{"formula": "amorphous SiO2 with 4.1 OH per nm², carrying the product of O-H* + RuCpEt(CO)2 → O-Ru(C5H5)(CO)2* + C2H6", "case": "H2 adsorbed, in-plane cell area 1.45 nm²", "xc": "transition-state theory on ωB97M-V//r2SCAN+rVV10", "remark": "not checked against measurements; one patch of a glass that a learned potential made; the precursor's own reaction is doubtful; the slab has a lower form", "log10 of the rate constant of molecular desorption in s⁻¹ (450 °C)": 13.1}
{"formula": "bare tungsten(110)", "case": "Mo(CO)6 adsorbed on a full inhibitor layer of benzenethiol (bound by PhSH → C6H5* + S* + ½ H2; 2.0 per nm²), less one molecule per cell,, in-plane cell area 1.48 nm²", "xc": "transition-state theory on optB88-vdW//r2SCAN+rVV10", "remark": "not checked against measurements; with estimated vibrations", "log10 of the rate constant of molecular desorption in s⁻¹ (150 °C)": 11.2, "log10 of the rate constant of molecular desorption in s⁻¹ (250 °C)": 12.9}